Relaxed structures from a DFT study of the reaction Ge-Se + HBr → Ge-Br + H-Se of one molecule with one Ge-Se bond in amorphous GeSe2

They can include metastable forms, forms that only their symmetry keeps from distorting, and reference structures, such as a clean host or a free molecule. Many lattices were held, and may come from another functional. Learned potentials proposed many of the starting structures, and made any amorphous part.

A cell of the film with the gas or its products, at a minimum along the reaction's path (1 Br, 34 Ge, 1 H and 68 Se atoms), relaxed in r2SCAN+rVV10:
104
Lattice="14.4688 0.1733 -0.3084 0.1747 14.6776 0.3222 -0.3135 0.3205 15.156" pbc="T T T"
Ge 10.331 3.625 0.039
Ge 1.589 3.246 0.253
Se 0.802 5.516 0.299
Se 4.157 7.606 0.42
Ge 2.412 9.21 0.406
Se 11.472 9.173 0.584
Se 6.272 12.45 0.595
Se 12.274 4.684 0.962
Ge 4.813 14.395 0.975
Ge 6.908 2.874 1.126
Ge 0.005 0.741 1.155
Se 8.09 9.957 1.6
Se 0.514 13.05 1.645
Se 10.135 13.23 1.611
Se 6.08 5.036 1.842
Se 12.369 1.411 1.894
Se 9.169 2.822 1.93
Se 5.763 1.151 2.229
Se 1.621 2.055 2.316
Ge 10.074 8.76 2.468
Se 1.317 9.46 2.512
Se 9.315 6.555 2.71
Ge 5.542 11.958 2.779
Se 3.685 13.374 2.917
Ge 11.464 5.592 2.992
Se 5.197 9.592 3.028
Ge 9.008 11.736 3.061
Se 13.161 7.217 3.24
Ge 11.619 14.179 3.239
Ge 3.09 9.533 4.082
Ge 6.138 4.577 4.183
Se 10.318 10.179 4.337
Se 7.247 12.546 4.388
Se 13.004 12.72 4.46
Se 10.23 0.435 4.731
Se 7.454 2.699 4.82
Se 11.308 4.154 4.902
Se 4.028 3.873 5.067
Se 6.87 6.562 5.415
Se 2.562 11.455 5.355
Se 3.231 7.615 5.459
Se 14.256 9.763 5.527
Ge 13.147 7.68 5.577
Ge 5.453 2.242 6.045
Ge 11.635 13.49 6.291
Se 4.902 14.668 6.274
Ge 10.313 5.643 6.491
Se 10.96 7.889 6.477
Ge 1.456 8.251 6.904
Se 9.989 11.895 7.057
Se 8.013 5.553 7.152
Se 0.152 6.296 7.323
Ge 3.119 11.243 7.657
Se 2.126 2.214 7.8
Br 9.629 1.52 7.892
Se 5.459 11.42 7.944
Ge 12.155 1.698 8.003
Se 1.756 13.154 8.049
Se 13.091 14.028 8.014
Ge 3.451 14.804 8.168
Se 6.014 2.663 8.299
Se 11.508 4.673 8.435
H 10.454 3.594 8.465
Se 3.769 5.732 8.835
Se 2.237 9.364 8.841
Ge 3.865 3.36 8.971
Se 12.522 9.814 9.065
Ge 9.406 12.424 9.304
Se 7.684 14.018 9.658
Se 8.627 10.27 9.946
Ge 5.729 12.718 9.928
Se 4.222 14.467 10.395
Se 9.684 7.294 10.482
Se 12.207 1.763 10.589
Se 11.059 13.277 10.737
Se 8.268 3.266 10.783
Ge 11.786 8.378 10.804
Ge 12.526 11.42 10.827
Ge 11.088 5.423 10.875
Ge 3.903 5.445 11.213
Se 3.7 3.088 11.319
Se 13.143 6.503 11.333
Se 0.25 12.058 11.532
Ge 10.547 3.079 11.569
Se 5.495 11.488 11.942
Se 2.288 6.905 12.109
Ge 7.75 10.843 12.084
Se 5.908 6.187 12.31
Se 11.747 9.968 12.555
Ge 7.433 4.4 12.731
Se 7.871 8.887 13.421
Se 9.031 12.324 13.507
Se 10.706 2.188 13.758
Ge 0.421 11.408 13.815
Se 9.073 5.688 13.905
Se 3.247 0.718 13.999
Se 6.584 2.593 13.986
Se -0.204 2.156 14.201
Se 0.171 9.046 14.238
Ge 2.585 6.253 14.41
Se 3.421 4.016 14.493
Se 2.645 11.649 14.595
Ge 9.178 10.34 14.735
Se 13.241 12.827 14.781

A cell of the film after the reaction (1 Br, 34 Ge, 1 H and 68 Se atoms), relaxed in r2SCAN+rVV10:
104
Lattice="14.4688 0.1733 -0.3084 0.1747 14.6776 0.3222 -0.3135 0.3205 15.156" pbc="T T T"
Ge 10.31 3.588 0.051
Ge 1.567 3.221 0.266
Se 0.788 5.495 0.315
Se 4.15 7.578 0.435
Ge 2.414 9.195 0.423
Se 11.473 9.116 0.583
Se 6.286 12.43 0.591
Ge 14.442 0.899 0.864
Se 12.269 4.637 0.949
Ge 4.8 14.361 0.957
Ge 6.889 2.851 1.131
Se 8.096 9.923 1.601
Se 0.467 13.031 1.646
Se 10.141 13.19 1.613
Se 6.081 5.024 1.842
Se 12.347 1.397 1.93
Se 9.146 2.788 1.942
Se 5.725 1.129 2.219
Se 1.603 2.028 2.328
Ge 10.07 8.709 2.466
Se 1.32 9.448 2.53
Se 9.337 6.496 2.722
Ge 5.559 11.941 2.777
Se 3.682 13.33 2.898
Ge 11.492 5.537 2.998
Se 5.199 9.579 3.029
Ge 9.02 11.696 3.067
Se 13.209 7.146 3.22
Ge 11.602 14.151 3.254
Ge 3.098 9.543 4.094
Ge 6.147 4.566 4.184
Se 10.334 10.13 4.331
Se 7.262 12.526 4.388
Se 13.008 12.706 4.466
Se 10.193 0.386 4.741
Se 7.42 2.652 4.795
Se 11.35 4.059 4.883
Se 4.019 3.898 5.058
Se 2.553 11.459 5.372
Se 6.936 6.503 5.47
Se 3.258 7.633 5.483
Ge 13.154 7.636 5.546
Se 14.236 9.736 5.53
Ge 5.414 2.235 6.023
Se 4.814 14.68 6.229
Ge 11.649 13.478 6.3
Se 10.948 7.786 6.409
Ge 10.364 5.51 6.511
Ge 1.462 8.259 6.906
Se 10.071 11.808 7.053
Se 8.062 5.412 7.169
Se 0.196 6.267 7.287
Ge 3.118 11.25 7.675
Br 9.739 1.819 7.825
Se 2.098 2.229 7.818
Se 5.463 11.414 7.946
Ge 12.234 1.791 8.041
Se 13.073 14.059 8.015
Se 1.733 13.144 8.081
Ge 3.414 14.813 8.159
Se 6 2.649 8.272
H 12.6 5.841 8.38
Se 11.629 4.722 8.504
Se 3.775 5.73 8.85
Se 2.217 9.371 8.851
Ge 3.861 3.356 8.972
Se 12.536 9.717 9.089
Ge 9.434 12.391 9.262
Se 7.752 14.048 9.507
Se 8.629 10.26 9.946
Ge 5.79 12.775 9.88
Se 4.253 14.491 10.363
Se 9.684 7.256 10.518
Se 12.192 1.734 10.626
Se 11.075 13.23 10.717
Se 8.254 3.275 10.77
Ge 12.542 11.37 10.813
Ge 11.785 8.334 10.862
Ge 11.069 5.386 10.988
Ge 3.901 5.433 11.228
Se 3.709 3.074 11.32
Se 13.116 6.463 11.491
Se 0.266 12.007 11.519
Ge 10.516 3.023 11.583
Se 5.568 11.621 11.943
Se 2.277 6.882 12.125
Ge 7.789 10.872 12.085
Se 5.899 6.173 12.336
Se 11.749 9.96 12.571
Ge 7.415 4.375 12.736
Se 7.861 8.899 13.404
Se 9.097 12.311 13.528
Se 10.649 2.134 13.775
Ge 0.428 11.387 13.812
Se 9.062 5.656 13.914
Se 3.22 0.676 13.985
Se 6.561 2.57 13.989
Se -0.239 2.141 14.218
Se 0.167 9.03 14.264
Ge 2.572 6.228 14.425
Se 3.4 3.989 14.505
Se 2.648 11.629 14.602
Ge 9.19 10.313 14.74
Se 13.239 12.834 14.736

A cell of the film after the gas was taken out (34 Ge and 68 Se atoms), relaxed in r2SCAN+rVV10:
102
Lattice="14.4688 0.1733 -0.3084 0.1747 14.6776 0.3222 -0.3135 0.3205 15.156" pbc="T T T"
Ge 10.217 3.755 0.085
Ge 1.538 3.297 0.375
Se 0.792 5.569 0.546
Se 4.171 7.623 0.596
Se 11.613 9.13 0.634
Ge 2.489 9.279 0.646
Se 6.374 12.566 0.585
Ge 14.398 0.977 0.896
Se 12.235 4.793 0.851
Ge 4.829 14.459 0.975
Ge 6.867 2.972 1.258
Se 8.237 10.026 1.581
Se 0.309 13.089 1.64
Se 10.36 13.157 1.59
Se 12.276 1.55 1.861
Se 9.142 2.886 2.002
Se 6.118 5.154 1.964
Se 5.679 1.231 2.287
Se 1.584 2.035 2.394
Ge 10.183 8.802 2.514
Se 1.427 9.584 2.746
Ge 5.668 12.052 2.77
Se 9.432 6.61 2.855
Se 3.748 13.378 2.911
Ge 11.591 5.621 2.97
Se 5.317 9.702 3.095
Ge 9.149 11.781 3.083
Se 13.334 7.204 3.231
Ge 11.64 14.293 3.246
Ge 3.252 9.721 4.241
Ge 6.176 4.673 4.295
Se 7.384 12.679 4.347
Se 10.445 10.229 4.384
Se 9.941 0.333 4.596
Se 13.186 13.118 4.602
Se 11.544 4.034 4.745
Se 7.357 2.679 4.836
Se 3.996 4.067 5.095
Se 2.644 11.648 5.486
Ge 13.317 7.655 5.574
Se 3.474 7.832 5.635
Se 14.329 9.797 5.582
Se 7.07 6.494 5.664
Ge 5.33 2.359 6.054
Se 4.717 14.816 6.249
Ge 11.711 13.928 6.312
Ge 10.622 5.397 6.479
Se 11.124 7.695 6.468
Ge 1.581 8.363 6.973
Se 8.33 5.282 7.177
Se 10.614 11.966 7.169
Se 0.374 6.339 7.327
Se 12.575 0.734 7.441
Ge 3.174 11.425 7.787
Se 5.555 11.622 7.922
Ge 3.307 0.275 7.963
Ge 10.467 1.935 8.026
Se 2.161 2.361 7.995
Se 6.032 2.842 8.255
Se 11.798 4.214 8.257
Se 1.791 13.285 8.354
Se 2.289 9.522 8.929
Se 3.805 5.896 9.008
Ge 3.934 3.519 9.102
Se 12.874 9.385 9.052
Ge 9.859 12.438 9.364
Se 8.17 14.1 9.689
Ge 6.07 12.922 9.849
Se 8.922 10.336 9.914
Se 9.857 7.055 10.232
Se 10.982 1.397 10.39
Se 4.565 14.651 10.389
Ge 11.147 5.094 10.511
Se 11.776 13.033 10.643
Ge 11.973 8.001 10.755
Ge 12.908 10.972 10.805
Se 7.794 3.675 10.919
Se 13.175 6.031 11.307
Ge 3.794 5.605 11.387
Se 3.763 3.233 11.45
Ge 10.027 3.156 11.565
Se 0.636 11.579 11.563
Se 5.83 11.727 11.888
Ge 8.039 10.951 12.034
Se 2.099 6.971 12.298
Se 11.925 9.606 12.496
Se 5.638 6.471 12.655
Ge 7.195 4.716 12.965
Se 8.029 8.981 13.353
Se 9.4 12.329 13.474
Se 10.504 2.344 13.733
Ge 0.582 11.367 13.908
Se 3.203 0.744 14.022
Se 6.499 2.786 14.107
Se 8.954 5.88 14.057
Se -0.256 2.24 14.272
Se 13.357 13.018 14.498
Se 3.36 4.082 14.617
Ge 2.531 6.322 14.585
Se 0.212 9.081 14.557
Ge 9.378 10.348 14.727
Se 2.76 11.667 14.756

A cell of the film with the gas or its products, at a minimum along the reaction's path (1 Br, 34 Ge, 1 H and 68 Se atoms), relaxed in r2SCAN+rVV10:
104
Lattice="14.4688 0.1733 -0.3084 0.1747 14.6776 0.3222 -0.3135 0.3205 15.156" pbc="T T T"
Ge 10.17 3.766 0
Ge 1.478 3.276 0.343
Se 0.724 5.55 0.467
Se 4.099 7.603 0.526
Se 11.548 9.107 0.54
Se 6.341 12.545 0.524
Ge 2.421 9.262 0.567
Se 12.19 4.782 0.779
Ge 14.376 0.956 0.91
Ge 4.804 14.446 0.902
Ge 6.824 2.965 1.158
Se 8.183 10.004 1.526
Se 10.297 13.161 1.536
Se 0.291 13.066 1.651
Se 12.219 1.528 1.792
Se 9.098 2.86 1.897
Se 6.076 5.149 1.859
Se 5.66 1.22 2.205
Se 1.546 2.053 2.391
Ge 10.142 8.79 2.441
Se 1.348 9.55 2.666
Ge 5.616 12.032 2.703
Se 9.386 6.604 2.791
Se 3.714 13.381 2.84
Ge 11.54 5.608 2.896
Se 5.232 9.685 3.005
Ge 9.099 11.763 3.019
Se 13.291 7.178 3.17
Ge 11.577 14.29 3.198
Ge 6.132 4.683 4.194
Ge 3.171 9.711 4.162
Se 10.431 10.225 4.299
Se 7.329 12.628 4.297
Se 9.88 0.334 4.55
Se 13.129 13.122 4.552
Se 7.335 2.707 4.749
Se 11.456 4.024 4.669
Se 3.968 4.069 5.022
Se 2.572 11.652 5.391
Se 7.017 6.526 5.544
Ge 13.267 7.65 5.511
Se 14.271 9.795 5.504
Se 3.418 7.848 5.585
Ge 5.316 2.368 5.976
Se 4.724 14.815 6.173
Ge 11.659 13.934 6.26
Ge 10.55 5.409 6.398
Se 11.075 7.701 6.399
Ge 1.52 8.375 6.916
Se 8.253 5.335 7.093
Se 10.584 11.958 7.109
Se 0.319 6.351 7.285
Se 12.541 0.736 7.386
Ge 3.097 11.444 7.695
Ge 10.447 2 7.836
Se 2.164 2.405 7.836
Se 5.476 11.606 7.84
Ge 3.27 0.299 7.858
Se 11.8 4.245 8.14
Se 6.01 2.842 8.186
Se 1.735 13.326 8.241
Se 3.785 5.915 8.94
Se 2.202 9.563 8.862
Ge 3.907 3.537 9.009
Se 12.808 9.447 8.985
Ge 9.78 12.443 9.283
Se 8.077 14.101 9.548
Ge 5.989 12.919 9.757
Se 8.853 10.342 9.851
Se 9.844 7.05 10.169
Se 10.664 1.376 10.258
Se 4.493 14.657 10.3
H 12.701 1.997 10.424
Br 14.074 2.59 10.358
Ge 11.189 5.117 10.397
Se 11.674 13.067 10.584
Ge 11.943 8.037 10.686
Ge 12.831 11.021 10.749
Se 7.755 3.839 10.827
Se 13.196 6.085 11.181
Ge 3.735 5.604 11.315
Se 3.698 3.231 11.354
Ge 9.963 3.247 11.464
Se 0.541 11.671 11.517
Se 5.766 11.759 11.815
Ge 7.968 10.966 11.967
Se 2.04 6.965 12.227
Se 11.851 9.643 12.427
Se 5.543 6.491 12.62
Ge 7.138 4.774 12.916
Se 7.943 8.991 13.279
Se 9.333 12.329 13.42
Se 10.458 2.385 13.606
Se 3.193 0.737 13.943
Ge 0.518 11.388 13.86
Se 14.187 2.338 13.961
Se 6.45 2.806 13.999
Se 8.895 5.919 14.026
Se 3.289 4.053 14.545
Ge 2.468 6.295 14.513
Se 0.15 9.085 14.458
Se 13.313 13.02 14.516
Ge 9.303 10.339 14.66
Se 2.705 11.657 14.7

A cell of the film with the gas or its products, at a minimum along the reaction's path (1 Br, 34 Ge, 1 H and 68 Se atoms), relaxed in r2SCAN+rVV10:
104
Lattice="14.4688 0.1733 -0.3084 0.1747 14.6776 0.3222 -0.3135 0.3205 15.156" pbc="T T T"
Ge 10.187 3.526 0.066
Ge 1.511 3.263 0.394
Se 4.206 7.645 0.403
Se 11.566 9.243 0.549
Ge 2.474 9.255 0.519
Se 6.263 12.583 0.487
Se 12.246 4.596 0.694
Se 0.991 5.555 0.846
Ge 14.274 0.991 0.879
Ge 4.693 14.441 0.891
Ge 6.79 2.898 1.094
Se 8.141 10.039 1.443
Se 10.296 13.142 1.506
Se 0.134 13.097 1.562
Se 6.048 5.097 1.767
Se 12.232 1.546 2.005
Se 9.015 2.775 1.965
Se 5.558 1.223 2.172
Se 1.535 1.945 2.37
Ge 10.093 8.816 2.377
Se 9.376 6.594 2.61
Se 1.388 9.483 2.622
Ge 11.547 5.626 2.697
Ge 5.562 12.051 2.674
Se 3.634 13.364 2.833
Se 5.251 9.695 2.987
Ge 9.043 11.775 2.982
Se 13.275 7.205 3.055
Ge 11.564 14.222 3.21
Ge 6.081 4.648 4.102
Ge 3.189 9.679 4.136
Se 7.282 12.701 4.23
Se 10.275 10.184 4.297
Se 11.424 4.003 4.401
Se 13.102 13.017 4.543
Se 7.311 2.7 4.715
Se 10.007 14.88 4.883
Se 3.942 4.03 4.994
Se 6.96 6.558 5.345
Ge 13.259 7.612 5.422
Se 2.568 11.613 5.362
Se 14.263 9.752 5.477
Se 3.443 7.822 5.567
Ge 5.323 2.377 5.987
Ge 10.478 5.37 6.084
Se 4.772 14.809 6.189
Se 11.062 7.65 6.273
Ge 11.64 13.832 6.257
Se 8.224 5.42 6.909
Ge 1.517 8.322 6.867
Se 10.639 11.808 7.077
Se 0.313 6.286 7.178
Se 12.495 0.713 7.323
Ge 3.122 11.38 7.653
Se 5.506 11.578 7.736
Se 11.739 4.23 7.787
Ge 3.317 0.236 7.874
Se 2.152 2.31 7.904
Ge 10.415 1.884 8.069
Se 6.018 2.866 8.193
Se 1.785 13.266 8.237
H 11.118 5.109 8.836
Se 2.189 9.519 8.822
Ge 3.899 3.488 9.024
Se 3.688 5.855 8.973
Ge 9.838 12.291 9.247
Se 13.155 9.037 9.366
Se 8.139 13.942 9.558
Ge 6.022 12.795 9.712
Se 8.974 10.175 9.841
Se 4.584 14.571 10.292
Se 11.254 1.447 10.357
Se 10.355 6.624 10.418
Se 11.789 13.028 10.389
Br 13.631 4.274 10.471
Ge 12.972 11.003 10.7
Se 8.136 3.64 10.83
Ge 3.757 5.51 11.348
Ge 12.089 8.026 11.254
Se 3.755 3.136 11.358
Se 0.647 11.728 11.495
Ge 11.695 5.022 11.653
Se 5.74 11.491 11.676
Ge 10.237 2.996 11.759
Ge 7.978 10.824 11.901
Se 2.014 6.795 12.27
Se 5.697 6.351 12.499
Se 11.794 10.011 12.5
Ge 7.234 4.57 12.83
Se 12.81 6.612 13.008
Se 8.098 8.888 13.269
Se 9.147 12.369 13.341
Ge 0.543 11.415 13.83
Se 3.046 0.741 13.95
Se 10.305 1.949 13.861
Se 6.421 2.665 13.948
Se 14.063 2.501 13.977
Se 8.947 5.676 14.039
Se 0.167 9.122 14.444
Se 13.289 13.062 14.358
Se 3.297 3.964 14.529
Ge 2.545 6.242 14.562
Ge 9.31 10.402 14.621
Se 2.714 11.683 14.707

A cell of the film after the reaction (1 Br, 34 Ge, 1 H and 68 Se atoms), relaxed in r2SCAN+rVV10:
104
Lattice="14.4688 0.1733 -0.3084 0.1747 14.6776 0.3222 -0.3135 0.3205 15.156" pbc="T T T"
Ge 10.262 3.532 0.019
Ge 1.542 3.174 0.36
Se 4.207 7.548 0.488
Se 6.329 12.541 0.533
Se 11.533 9.032 0.601
Ge 2.471 9.151 0.594
Se 12.3 4.596 0.718
Se 0.98 5.465 0.751
Ge 14.33 0.901 0.881
Ge 4.775 14.412 0.929
Ge 6.883 2.805 1.032
Se 6.126 5.031 1.504
Se 8.148 9.897 1.532
Se 10.301 13.006 1.539
Se 0.29 13.024 1.629
Se 12.23 1.446 1.901
Se 9.109 2.708 1.899
Se 5.655 1.199 2.2
Se 1.555 1.904 2.374
Ge 10.098 8.683 2.478
Se 1.362 9.391 2.689
Ge 5.589 12.021 2.705
Ge 11.68 5.466 2.815
Se 9.483 6.434 2.872
Se 5.179 9.681 2.936
Se 3.692 13.378 2.87
Ge 9.07 11.653 3.051
Se 13.396 7.054 3.166
Ge 11.579 14.148 3.194
Ge 6.039 4.743 3.847
Ge 3.168 9.694 4.179
Se 7.306 12.58 4.296
Se 10.318 10.077 4.375
Se 13.161 12.983 4.513
Se 7.427 2.956 4.638
Se 11.441 3.961 4.629
Se 6.757 6.92 4.687
Se 3.998 4.087 4.905
Se 10.026 14.793 4.873
Se 2.551 11.656 5.36
Ge 13.356 7.498 5.521
Se 14.254 9.691 5.525
Se 3.528 7.927 5.694
Se 4.824 0.215 5.849
Ge 5.457 2.503 5.914
Ge 10.156 5.515 5.892
Ge 11.711 13.792 6.234
Se 7.871 6.101 6.512
Se 11.208 7.557 6.485
Ge 1.564 8.382 6.947
Se 10.765 11.77 7.133
Se 12.478 0.75 7.273
Se 0.482 6.291 7.282
Ge 3.124 11.467 7.653
Se 5.508 11.618 7.727
Ge 3.481 0.327 7.822
Se 2.347 2.423 7.8
Ge 10.188 1.466 7.942
Se 10.17 4.136 7.946
Se 6.183 2.991 8.109
Se 1.879 13.426 8.19
H 11.62 4.324 8.255
Se 2.154 9.663 8.877
Ge 4.069 3.574 8.984
Se 3.855 5.942 9.006
Ge 9.889 12.29 9.271
Se 13.137 9.118 9.38
Se 8.158 13.917 9.518
Br 13.368 4.461 9.739
Ge 6.049 12.787 9.725
Se 9.014 10.183 9.889
Se 11.163 1.464 10.226
Se 10.248 6.822 10.347
Se 4.692 14.643 10.266
Se 11.785 13.049 10.491
Se 8.031 3.745 10.82
Ge 12.981 11.029 10.784
Ge 12.057 8.054 11.231
Se 3.866 3.148 11.301
Ge 11.616 5.086 11.266
Ge 3.833 5.521 11.367
Ge 10.184 3.072 11.589
Se 0.666 11.721 11.594
Se 5.772 11.511 11.708
Ge 8.009 10.824 11.95
Se 2.069 6.773 12.277
Se 11.845 9.973 12.589
Se 5.687 6.327 12.656
Se 12.919 6.424 12.716
Ge 7.25 4.559 12.893
Se 8.062 8.853 13.274
Se 9.187 12.291 13.464
Se 10.413 2.049 13.702
Se 6.508 2.569 13.904
Ge 0.555 11.314 13.913
Se 3.158 0.709 13.966
Se 14.127 2.373 13.96
Se 8.976 5.691 14.064
Se 3.325 3.857 14.491
Se 0.191 9.007 14.479
Se 13.282 12.88 14.548
Ge 2.597 6.153 14.556
Ge 9.297 10.28 14.689
Se 2.725 11.581 14.793
